At the r²SCAN level, ErAu4 (space group I4/m) shows an average DOS within approximately ±0.2 eV of the Fermi level of 1.014 states/eV per atom, an electron spin polarization in an energy window around E_F of -72.36 % and a maximum site-projected spin moment of 2.830 μB.